DFT results

In6BiSb2Se3 (No. 12)
functional: BEEF-vdW
remark: doubtful: the cell and its end members may not have kept one structure
energy of mixing ΔE_mix (reference states: In2SbSe and In2BiSe, both in space group P4/mmm): 0.403 meV/atom

In6Bi2SbSe3 (C2/m)
functional: GGA-PBEsol
remark: doubtful: the cell and its end members may not have kept one structure
energy of mixing ΔE_mix (reference states: In2SbSe and In2BiSe, both in space group P4/mmm): -0.011 meV/atom